First-principles data

We ran transition-state theory on optB88-vdW//r2SCAN+rVV10 on MoCl5 adsorbed on a full inhibitor layer of pentanenitrile (bound by BuCN → C5H8N* + ½ H2; 2.8 per nm²), less one molecule per cell, on bare TiN(100) slab (cell footprint 1.78 nm²) (remark: not checked against measurements; its electronic state is in doubt; with estimated vibrations) and found that its activation energy for molecular desorption from the Arrhenius equation at 400 °C is 4.94 eV, its log10 of the molecular desorption rate constant in s⁻¹ at 250 °C is -28.4, its log10 of the molecular desorption rate constant in s⁻¹ at 400 °C is -17.7 and its log10 of the molecular desorption rate constant in s⁻¹ at 550 °C is -11.0.